{"formula": "(100)-oriented tetragonal gallium(III) phosphate surface", "sg": "I-4, tetragonal", "case": "t_film = 4.9 Å", "xc": "DFT (PBEsol)", "ionization potential (IP) [eV]": 8.23}
{"formula": "CuSe2", "sg": "Pa-3", "case": "(110) surface, 4.4 Å film", "xc": "DFT (PBE)", "CBM depth below vacuum [eV]": 5.13}
{"formula": "hexagonal N3Nb2Ta", "sg": "P-62m, hexagonal", "xc": "PET-MAD-S 1.6 (machine-learned potential)", "cell volume per atom [Å³ per atom]": 10.9}
{"formula": "(100)-oriented tetragonal AsNiRh surface", "sg": "P4/nmm, tetragonal", "case": "t_film = 7.1 Å", "xc": "DFT (PBE)", "WF [eV]": 4.80}
{"formula": "rhombohedral Li2NbO6Ta", "sg": "R3, rhombohedral", "case": "As replacing O (site 1 of 2), 1 out of 24", "xc": "SevenNet-0 (machine-learned potential)", "ΔE_sub [eV]": 5.38}
{"formula": "orthorhombic Ge2MgO5", "sg": "Cmcm, orthorhombic", "xc": "SevenNet-l3i5 (machine-learned potential)", "heat of formation [eV per atom]": -1.87}
{"formula": "triclinic CSi6Sn", "sg": "P1, triclinic", "xc": "HSE06 hybrid DFT", "calculated widest band gap in the vicinity of the Fermi level [eV]": 0.203, "calculated E_LUMO − E_HOMO [eV]": 0.203}
{"formula": "trigonal ordered GaSe0.75S0.25", "sg": "P3m1, trigonal", "case": "Si replacing Ga (site 1 of 4), 1 out of 16", "xc": "DFT-LDA", "remark": "doubtful: it includes the strain energy of another functional's geometry", "ΔE_sub [eV]": 1.55}